{"formula": "a-SiO2 functionalized with OH at 4.1 groups/nm²", "case": "adsorbed product of the step O-H* + O-BCl2* → (O)2BCl* + HCl (earlier: BCl3 binds at O-H and loses Cl as HCl), coverage 0.69 per nm²", "xc": "r2SCAN on r2SCAN+rVV10 geometries", "remark": "one small patch, and a learned potential made the glass; the surface is metastable, as it has a lower form; the product may have lower forms", "change in the vacuum energy level from the adsorbate-free to the adsorbate-covered surface [eV]": 0.02}